Relaxed structures from a DFT study of the reaction WCl6* → WCl5* + Cl* on Si-terminated tetragonal WSi2(112) precovered with 4.8 I per nm²

They can include metastable forms and reference structures, such as a clean host or a free molecule. Learned potentials proposed many of the starting structures, and made any amorphous part.

A slab (I6Si60W24), relaxed in rev-vdW-DF2 with the first 48 atoms held:
90
Lattice="12.8777 0 0 -3.2607 9.6582 0 0 0 30" pbc="T T F"
Si 3.079 3.092 6
Si 9.518 3.092 6
Si -0.154 6.311 6
Si 6.285 6.311 6
Si 3.051 9.531 6
Si 9.49 9.531 6
Si 5.51 2.3 6.67
Si 11.949 2.3 6.67
Si 2.276 5.519 6.67
Si 8.715 5.519 6.67
Si -0.957 8.739 6.67
Si 5.482 8.739 6.67
W 1.479 1.485 7.321
W 7.918 1.485 7.321
W 4.685 4.705 7.321
W 11.124 4.705 7.321
W 1.451 7.924 7.321
W 7.89 7.924 7.321
Si 3.887 0.671 7.973
Si 10.326 0.671 7.973
Si 0.654 3.89 7.973
Si 7.093 3.89 7.973
Si 3.86 7.109 7.973
Si 10.299 7.109 7.973
Si 3.085 3.098 8.643
Si 9.524 3.098 8.643
Si -0.148 6.317 8.643
Si 6.29 6.317 8.643
Si 3.057 9.537 8.643
Si 9.496 9.537 8.643
W 5.493 2.283 9.294
W 11.932 2.283 9.294
W 2.26 5.503 9.294
W 8.699 5.503 9.294
W -0.973 8.722 9.294
W 5.465 8.722 9.294
Si 1.462 1.468 9.946
Si 7.901 1.468 9.946
Si 4.668 4.688 9.946
Si 11.107 4.688 9.946
Si 1.435 7.907 9.946
Si 7.874 7.907 9.946
Si 3.893 0.676 10.616
Si 10.332 0.676 10.616
Si 0.66 3.896 10.616
Si 7.099 3.896 10.616
Si 3.866 7.115 10.616
Si 10.304 7.115 10.616
W 3.084 3.105 11.268
W 9.521 3.097 11.257
W -0.147 6.312 11.257
W 6.269 6.323 11.279
W 3.064 9.514 11.271
W 9.494 9.529 11.259
Si 2.258 5.543 11.846
Si 5.511 2.304 11.88
Si 11.946 2.294 11.866
Si 8.718 5.516 11.877
Si -0.95 8.733 11.876
Si 5.468 8.742 11.88
Si 1.447 1.449 12.776
Si 7.917 1.458 12.785
Si 4.684 4.675 12.773
Si 11.096 4.673 12.781
Si 1.425 7.887 12.825
Si 7.893 7.904 12.755
W 3.911 0.684 13.141
W 10.364 0.698 13.132
W 0.654 3.895 13.133
W 7.121 3.911 13.148
W 10.321 7.126 13.144
W 3.884 7.141 13.28
Si 3.091 2.963 13.883
Si 9.502 3.042 13.879
Si -0.191 6.264 13.876
Si 6.319 6.253 13.885
Si 3.039 9.513 13.866
Si 9.481 9.486 13.884
Si 2.431 5.241 14.284
Si 5.755 2.201 14.504
Si 12.048 2.288 14.475
Si 8.872 5.481 14.495
Si -0.863 8.732 14.483
Si 5.831 8.654 14.482
I 3.299 6.534 16.245
I 5.649 2.228 16.999
I -0.697 2.366 16.966
I 8.849 5.461 16.986
I -0.823 8.694 16.979
I 5.946 8.917 16.971
